Calculated properties

Within MACE-MPA-0+D3(BJ) (machine-learned potential), a neutral Se vacancy in Hf2S3Se (P3m1) (24-atom cell, from the pure elements) is found to have an E_form of 3.14 eV.
GeO6Ti2 (C2) was studied in LDA (remark: doubtful: it includes the strain energy of another functional's geometry), where its ΔE_mix vs. P3221 GeO2 and P3221 TiO2 equals 2.755 meV/atom.
Within r2SCAN, an Al substitutional on B (Al_B) (site 3 of 3) in ω-B2W (doped with 12.5% aluminum) is found to have a lattice constant a of 3.002 Å, a length of lattice vector c of 15.69 Å, an average nearest-neighbor distance at the 3-coordinate dopant site of 2.145 Å and a change in average atomic volume of 11.47 %.
Within r2SCAN+D3(BJ), a nanosheet of sudovikovite (PtSe2) (3 monolayers) is found to have an ionization potential (IP) of 5.11 eV.
Within LDA, cubic BaO3Ti is found to have a lattice constant a of 3.946 Å, an average nearest-neighbor distance of 2.137 Å and a mean Ti–neighbor distance (6 nearest neighbors) of 1.973 Å. Experimentally, it has a = 3.996 Å (cubic perovskite).
Within PBEsol+D3, BrCl2Na3 (P-6m2) is found to have a reciprocal of the direction-averaged inverse hole effective mass of 1.035 m_e, an arithmetic mean of the Voigt and Reuss shear moduli of 11.41 GPa, a Young's modulus (Voigt–Reuss–Hill average) of 29.66 GPa, an elastic tensor component C11 of 40.70 GPa and an elastic tensor component C12 of 19.62 GPa.
Within PET-MAD-S 1.6 (machine-learned potential), the (11-20) surface of MgZn4S5 (R3m) (3.8 Å film) is found to have a specific surface energy of 0.45 J/m^2.
Within PBEsol, cotunnite-type CaH2 (Pnma) (remark: doubtful: it includes the strain energy of another functional's geometry) is found to have a ΔHf of -0.62 eV per atom. When it is measured, the formation enthalpy is -186.2 kJ/mol (298 K).
BaSi6 (Cmcm) was studied in PET-MAD-S 1.6 (machine-learned potential), where its ΔHf equals -0.10 eV per atom.
The (110) face of Heusler Co2SnTi (Fm-3m) (6.4-Å-thick slab) was studied in PBEsol, where its density of states within about 0.2 eV of the Fermi energy equals 0.682 states/eV per atom, its spin polarisation near the Fermi level equals -1.92 % and its maximum local spin moment equals 0.284 μ_B.
A Zn substitutional on Li (Zn_Li) in Li2Se (Immm) (12.5% Zn doping, +0.5% biaxial strain in the (110) plane) was studied in B3LYP (remark: doubtful), where its computed largest Eg near the Fermi energy equals 2.526 eV, its cell spin magnetic moment equals 0.000 μ_B and its maximum local spin moment equals 0.000 μ_B.
The (110) face of Co2PdPt (Pmmm) (8.7-Å-thick slab) was studied in PBEsol, where its density of states within about 0.2 eV of the Fermi energy equals 1.278 states/eV per atom, its spin polarisation near the Fermi level equals -72.76 % and its maximum local spin moment equals 1.961 μ_B.